Calculated properties

At the r²SCAN+rVV10 level, NbV3O10 (space group Pm) (remark: doubtful: it includes the strain energy of another functional's geometry) shows an energy of mixing from V2O5 and Nb2O5 in the Pmmn structure of 13.99 meV/atom.